First-principles data

tetragonal Sr2Ge2Sb (No. 127) by r²SCAN+rVV10 → absorption of a small sphere in water (400 to 700 nm) 16 μm²/μm³, absorption of a small sphere in water (700 to 1350 nm) 8.0 μm²/μm³
tetragonal Pt2SrGe2 (No. 139) by r²SCAN → absorption of a small sphere in water (400 to 700 nm) 29 μm²/μm³, absorption of a small sphere in water (700 to 1350 nm) 5.5 μm²/μm³
tetragonal Ag5MgY4 (No. 123) by r²SCAN → absorption of a small sphere in water (400 to 700 nm) 32 μm²/μm³, absorption of a small sphere in water (700 to 1350 nm) 6.7 μm²/μm³
hexagonal Cd3Li (No. 194) by r²SCAN → absorption of a small sphere in water (400 to 700 nm) 8.5 μm²/μm³, absorption of a small sphere in water (700 to 1350 nm) 2.6 μm²/μm³
hexagonal IrNi3 (No. 194) by r²SCAN → absorption of a small sphere in water (400 to 700 nm) 11 μm²/μm³, absorption of a small sphere in water (700 to 1350 nm) 3.1 μm²/μm³
monoclinic AlPd2La2 (No. 15) by r²SCAN → absorption of a small sphere in water (400 to 700 nm) 23 μm²/μm³, absorption of a small sphere in water (700 to 1350 nm) 4.5 μm²/μm³
orthorhombic PtPdLa (No. 63) by r²SCAN → absorption of a small sphere in water (400 to 700 nm) 13 μm²/μm³, absorption of a small sphere in water (700 to 1350 nm) 5.3 μm²/μm³
cubic PbDy3C (No. 221) by r²SCAN → absorption of a small sphere in water (400 to 700 nm) 14 μm²/μm³, absorption of a small sphere in water (700 to 1350 nm) 4.0 μm²/μm³
monoclinic Zn2AuCu6 (No. 12) by r²SCAN → absorption of a small sphere in water (400 to 700 nm) 30 μm²/μm³, absorption of a small sphere in water (700 to 1350 nm) 0.63 μm²/μm³
CaSc3Pt4 (P4/mmm) by r²SCAN → absorption of a small sphere in water (400 to 700 nm) 35 μm²/μm³, absorption of a small sphere in water (700 to 1350 nm) 5.0 μm²/μm³
orthorhombic Au6Cu5Mg (No. 71) by r²SCAN → absorption of a small sphere in water (400 to 700 nm) 28 μm²/μm³, absorption of a small sphere in water (700 to 1350 nm) 1.2 μm²/μm³
ZrSnBi (P4/nmm) by r²SCAN+rVV10 → absorption of a small sphere in water (400 to 700 nm) 8.8 μm²/μm³, absorption of a small sphere in water (700 to 1350 nm) 5.2 μm²/μm³
rhombohedral Zn7Pd2Ca3 (No. 166) by r²SCAN → absorption of a small sphere in water (400 to 700 nm) 29 μm²/μm³, absorption of a small sphere in water (700 to 1350 nm) 3.2 μm²/μm³
tetragonal ordered Hf0.25Zr0.5Ti0.25 (No. 119) by r²SCAN → absorption of a small sphere in water (400 to 700 nm) 16 μm²/μm³, absorption of a small sphere in water (700 to 1350 nm) 4.7 μm²/μm³
Cr2GaC (R-3m) by r²SCAN → absorption of a small sphere in water (400 to 700 nm) 13 μm²/μm³, absorption of a small sphere in water (700 to 1350 nm) 3.7 μm²/μm³
tetragonal Zn3CuCa2Ge4 (No. 115) by r²SCAN → absorption of a small sphere in water (400 to 700 nm) 14 μm²/μm³, absorption of a small sphere in water (700 to 1350 nm) 4.8 μm²/μm³
orthorhombic AlRuY (No. 62) by r²SCAN → absorption of a small sphere in water (400 to 700 nm) 15 μm²/μm³, absorption of a small sphere in water (700 to 1350 nm) 3.6 μm²/μm³
tetragonal Ga2PdHf2 (No. 127) by r²SCAN → absorption of a small sphere in water (400 to 700 nm) 12 μm²/μm³, absorption of a small sphere in water (700 to 1350 nm) 5.4 μm²/μm³
Hf5ZrC4 (C2/m) by r²SCAN → absorption of a small sphere in water (400 to 700 nm) 17 μm²/μm³, absorption of a small sphere in water (700 to 1350 nm) 6.4 μm²/μm³
hexagonal Sn4Hf5 (No. 193) by r²SCAN → absorption of a small sphere in water (400 to 700 nm) 13 μm²/μm³, absorption of a small sphere in water (700 to 1350 nm) 5.0 μm²/μm³
orthorhombic ZnPt3 (No. 65) by r²SCAN → absorption of a small sphere in water (400 to 700 nm) 17 μm²/μm³, absorption of a small sphere in water (700 to 1350 nm) 3.3 μm²/μm³
orthorhombic Sn7Ru2Sr3 (No. 65) by r²SCAN → absorption of a small sphere in water (400 to 700 nm) 18 μm²/μm³, absorption of a small sphere in water (700 to 1350 nm) 7.2 μm²/μm³
monoclinic La6Te3SeS2 (No. 12) by r²SCAN+rVV10 → absorption of a small sphere in water (400 to 700 nm) 22 μm²/μm³, absorption of a small sphere in water (700 to 1350 nm) 15 μm²/μm³
orthorhombic Al2Pd8Ti (No. 71) by r²SCAN → absorption of a small sphere in water (400 to 700 nm) 11 μm²/μm³, absorption of a small sphere in water (700 to 1350 nm) 4.0 μm²/μm³